Q: What does HSE06 give for Ag2BiGaS4 (#121)?
A: The formation energy per atom is -0.37 eV per atom.